Computed values

Compound	Space group	Case	Functional	Remark	Result
Na2O	Pnma	uniaxially strained by +3% along [100]	DFT-r2SCAN	-	total energy per atom referenced to zero strain 3.139 meV per atom; applied uniaxial stress (σ > 0 for tension) 2.573 GPa
ordered AlP0.5Sb0.5	R3m	(10-10) in-plane biaxial strain of -0.5%	PET-OMAD-S (machine-learned potential)	-	total energy per atom referenced to zero strain 0.447 meV per atom; direction-averaged in-plane stress σip (positive for tension) -0.589 GPa
K2BaSi4	Ima2	uniaxially strained by +0.8% along [010]	DFT-PBE	-	total energy per atom referenced to zero strain 0.130 meV per atom; applied uniaxial stress (σ > 0 for tension) 0.167 GPa
ordered Hf0.5Zr0.5O2	Pc	(001) in-plane biaxial strain of -1.5%	DFT-PBE	-	total energy per atom referenced to zero strain 6.740 meV per atom; direction-averaged in-plane stress σip (positive for tension) -5.920 GPa
ScAlO3	R32	(10-10) in-plane biaxial strain of -1.5%	DFT (LDA)	-	total energy per atom referenced to zero strain 5.278 meV per atom; direction-averaged in-plane stress σip (positive for tension) -5.833 GPa
W2MoSi6	C2/m	-0.5% biaxial strain in the (001) plane	DFT-PBEsol	-	total energy per atom referenced to zero strain 1.209 meV per atom; direction-averaged in-plane stress σip (positive for tension) -2.795 GPa
ordered Cd0.25Zn0.75S	P3m1	uniaxially strained by +0.8% along [0001]	DFT-PBE	-	total energy per atom referenced to zero strain 0.487 meV per atom; applied uniaxial stress (σ > 0 for tension) 0.873 GPa
NaMnO2	P-1	uniaxially strained by +1% along [001]	vdW-DF	doubtful: it includes the strain energy of another functional's geometry	total energy per atom referenced to zero strain -0.457 meV per atom
Ba3Ti2SnO9	Pmm2	+1.6% strain along the [100] axis, no transverse cell relaxation	rigid-ion Morse (force field)	doubtful	total energy per atom referenced to zero strain 2.402 meV per atom; applied uniaxial stress (σ > 0 for tension) 3.539 GPa
NaZnAs	P4/nmm	(001) in-plane biaxial strain of +0.75%	SevenNet-l3i5 (machine-learned potential)	-	total energy per atom referenced to zero strain 0.443 meV per atom; direction-averaged in-plane stress σip (positive for tension) 0.453 GPa
LaYNb2O8	C2	sheared by +2.25% between the [001] and [010] axes	MACE-MPA-0 (machine-learned potential)	-	total energy per atom referenced to zero strain 0.858 meV per atom; shear stress τ 0.898 GPa
Sn3SiO8	R-3	+3% uniaxial strain along [11-20]	vdW-DF-cx	-	total energy per atom referenced to zero strain 8.265 meV per atom; applied uniaxial stress (σ > 0 for tension) 8.226 GPa
Cd4SSeTe2	P3m1	(0001) in-plane biaxial strain of -1.5%	MACE-MPA-0 (machine-learned potential)	-	total energy per atom referenced to zero strain 3.238 meV per atom; direction-averaged in-plane stress σip (positive for tension) -1.079 GPa
In2TaVO8	Amm2	+2.4% strain along the [010] axis, no transverse cell relaxation	DFT-PBEsol	-	total energy per atom referenced to zero strain 4.315 meV per atom; applied uniaxial stress (σ > 0 for tension) 4.426 GPa
Mo2SeTe3	P3m1	-2% uniaxial strain along [0001]	rev-vdW-DF2	-	total energy per atom referenced to zero strain 1.751 meV per atom; applied uniaxial stress (σ > 0 for tension) -1.121 GPa
AgCrSeTe	R3m	(0001) biaxial strain, ε∥ = +3%, ε⊥ = 0	MS2	doubtful: it includes the strain energy of another functional's geometry	total energy per atom referenced to zero strain 5.298 meV per atom